DFT results

* SnGe2Te3 in P4/mmm, at 8 gigapascals: DFT-PBEsol computed electronic band gap 0.00 eV